First-principles data

[EAM (force field)] TiTa5W6 (space group Immm), (001)-oriented surface, 20.3 Å thick film: surface energy σ = 2.28 J/m^2
[HSE06] Mg2NbRh4In (space group P4/mmm), Pt atom occupying a Rh lattice site, 1 out of 16: N(E) within ~0.4 eV of EF = 0.263 states/eV per atom
[PBEsol] CsNO2 (space group P3121), Ra substituting for Cs, 1 in 9: ΔE_sub = -0.73 eV
[r²SCAN+rVV10] Mg2BrI3 (space group Pm), sheet, 1 layer: formation energy from the elements = -1.53 eV/atom
[r²SCAN] Ag7Cu2 (space group C2/m), neutral missing Ag atom (site 2 of 4), periodic cell with 36 atoms: mean outward NN displacement Δr around the defect = -0.032 Å, largest atomic shift in the host crystal = 0.057 Å
[r²SCAN] Rb2In2As2O (space group C2/m): cell volume per atom = 27.8 Å^3/atom
[PBEsol] CaNi2O5 (space group Pmmn), (100)-oriented surface, 7.2 Å thick film (remark: doubtful: the gap is so narrow that the bands may be crossed or inverted): calculated bandgap energy = 0.07 eV
[HSE06] PtIn5 (space group I4/mcm), (100)-oriented surface, 3.5 Å thick film (remark: doubtful: it includes the strain energy of another functional's geometry): surface energy σ = 0.63 J/m^2
[PET-OMat-S (machine-learned potential)] MgMnF4 (space group C2/c): bulk modulus B0 = 77 GPa
[revTPSS] β-Ti3Au, Rh atom occupying an Au lattice site, 1 out of 8: N(E) within ~0.4 eV of EF = 1.146 states/eV per atom
[r²SCAN] AgCd2AlO4 (space group I-42m): calculated widest band gap in the vicinity of the Fermi level = 0.276 eV, calculated E_LUMO − E_HOMO = 0.276 eV
[PET-OMat-S (machine-learned potential)] V2NiSi2 (space group C2/m), (001)-oriented surface, 7.6 Å thick film: surface energy σ = 2.19 J/m^2
[WC] TiRh2Pd (space group P4/mmm), neutral Ti-on-Pd antisite defect, periodic cell with 32 atoms: N(E) within ~0.4 eV of EF = 0.789 states/eV per atom
[N12-SX] PtSbAs (space group P2_13), (001)-oriented surface, 12.4 Å thick film: calculated bandgap energy = 0.36 eV
[TASK] Y2CdSe4 (space group I4_1/amd): calculated widest band gap in the vicinity of the Fermi level = 1.746 eV, calculated E_LUMO − E_HOMO = 1.746 eV
[PET-MAD-S 1.6 (machine-learned potential)] MgB2C2 (space group Pnnm), (001)-oriented surface, 6.9 Å thick film: surface energy σ = 2.77 J/m^2
[HSE06] InGa2BAs4 (space group Cm), (010)-oriented surface, 7.8 Å thick film: surface energy σ = 0.46 J/m^2
[HSE06] Al5PAsSb3 (space group Imm2), (010)-oriented surface, 8.4 Å thick film: surface energy σ = 0.67 J/m^2
[PBEsol] Ti3InN (space group Cmmm), neutral native N interstitial, supercell size: 30 atoms, reference: pure elements: formation enthalpy = -1.52 eV
[mBJ] CaAg2SiS4 (space group I222): onset of the high-absorption region (α ≥ 10/μm) = 3.337 eV, reflectance (589 nm) = 17.40 %, n(589 nm) = 2.431, extinction coefficient at 589 nm = 0.006, n(193 nm) = 2.179, extinction coefficient at 193 nm = 1.278
[r²SCAN] PtPd2Ag3 (space group P-3m1) (remark: doubtful): N(E) within ~0.4 eV of EF = 0.570 states/eV per atom
[r²SCAN+rVV10] Al2PAs (space group R3), Ge atom occupying a P lattice site (site 1 of 2), 1 out of 8: calculated widest band gap in the vicinity of the Fermi level = 0.699 eV, calculated E_LUMO − E_HOMO = 0.000 eV
[r²SCAN] Mg2Ir2Al (space group Immm), (010) surface, 8.3 Å film: WF = 3.96 eV
[optB88-vdW] GaAlSb2 (space group C222): N(E) within ~0.4 eV of EF = 0.377 states/eV per atom